crystal & symmetry & system & functional & remark & result \\
\hline
Mg$_2$Pt(211) & I4/mcm & - & DFT (r2SCAN) & - & work function 3.90 eV \\
CaRu6P4 & P-6m2 & (10-11) surface & RPBE & - & adsorption energy of N by RPBE -1.30 eV \\
Al$_2$GaInP$_4$ layer with thickness d = 0.5 µm and doping N = 3·10¹⁶ cm⁻³ & - & - & VASP (PBE) & an upper limit & log10 of the tunnelling current at breakdown -20 A/cm² \\
LiSnS$_2$ & P$\bar{3}$m1 & - & r²SCAN+rVV10 & - & net magnetic moment 0.00 μB per atom \\